First-principles data

The reaction Ge-Se + H2S → Ge-SH + H-Se of one molecule with one Ge-Se bond in amorphous GeSe$_{2}$ network (encounter complex before reaction at one typical 2.39 Å bond, first shell of attacked Ge: 4 Se, of departing Se: 2 Ge, angle at Se 80°) was studied in r2SCAN+rVV10 (remark: a learned potential made the glass), where its Ge–Se distance (attacked atom to leaving atom) equals 2.40 Å, its Ge···S separation of the attacked centre and the guest molecule's S equals 3.56 Å, its r(S_mol···H_transferred) equals 1.34 Å and its d(Se_leaving–H_transferred) equals 4.16 Å. The reaction Ge-Se + H2 → Ge-H + H-Se of one molecule with one Ge-Se bond in amorphous GeSe (at one 2.48 Å bond picked for a low transition state, with the attacked Ge bonded to 2 Se and 2 Ge, and the leaving Se to 2 Ge at an angle of 86° to the bond, with the molecule beside it, before it reacts) was studied in r2SCAN+rVV10 (remark: a learned potential made the glass), where its Ge–Se distance (attacked atom to leaving atom) equals 2.49 Å, its distance of the molecule's attacking hydrogen atom from the attacked germanium atom equals 3.00 Å, its H···H distance (attacking atom of the molecule to transferred atom) equals 0.75 Å and its d(Se_leaving–H_transferred) equals 2.82 Å.